Computed values

| Compound | System | Method | Remark | Calculated mean energy of the Bi p level in the gap (above the valence band edge) [eV] | Calculated bottom of the Bi p level in the gap (above the valence band edge) [eV] | Calculated top of the Bi p level in the gap (above the valence band edge) [eV] | Filling of the Bi p level in the gap [%] | Share on Bi of the Bi p level in the gap [%] |
|---|---|---|---|---|---|---|---|---|
| 4H-SiC:Bi (P63mc, 1.56% of C sites, [Bi] = 7.6×10²⁰ cm⁻³) | ordered neutral h-site dopants, 4 Si neighbors, undoped-host lattice (r2SCAN), site sym. 3m, w/o SOC | TASK on r2SCAN geometries | not checked against measurements; another form is close in energy, and other methods may prefer it; the valence band edge is ill-defined | 0.24 | -0.05 | 0.58 | 100 | 29 |